[GGA-PBEsol] Ta at the Σ5 (310)[001] symmetric tilt grain boundary in bcc Mo, one solute atom per 0.78 nm² (remark: the same calculation in r2SCAN missed its lab check): segregation energy from a substitutional site in bulk Mo (negative if bound) (most stable site) = 0.01 eV